Simulation summary

* HfO$_{2}$ (amorphous, 6.7 surface OH per nm²), surface O atom (bonded to 2 Hf, and to Ta of the adsorbate; 1.2 Å below the adsorbate-free surface's top heavy atom) beside the adsorbed product of the step O-H* + Ta(NMe2)5 → O-Ta(NMe2)4* + HNMe2, surface concentration Γ = 0.84 nm⁻²: HSE06 ΔSCF on r2SCAN+rVV10 geometries (remark: its lab check passed, but had no case like this; one small patch, and a learned potential made the glass; the product may have lower forms) core-level O 1s binding energy (from the vacuum level of the adsorbate-free surface, calibrated to one measured line) 534.72 eV, core-level O 1s binding-energy shift (relative to the substrate's own line) 0.37 eV
* low quartz SiO$_{2}$(10$\bar{1}$0) with 7.6 vicinal hydroxyls per nm², surface O atom (bonded to Si, and to In of the adsorbate; accepting an H bond from O; 0.3 Å below the adsorbate-free surface's top heavy atom) beside the adsorbed product of the step O-H* + InMe3 → O-InMe2* + CH4, surface concentration Γ = 0.76 nm⁻²: r2SCAN ΔSCF on r2SCAN+rVV10 geometries (remark: its lab check passed, but had no case like this; the product may have lower forms) core-level O 1s binding energy (from the vacuum level of the adsorbate-free surface, calibrated to one measured line) 536.46 eV, core-level O 1s binding-energy shift (relative to the substrate's own line) -1.66 eV, initial-state part of the O 1s shift (relative to the substrate's own line) -1.11 eV, final-state (screening) part of the O 1s shift (relative to the substrate's own line) -0.55 eV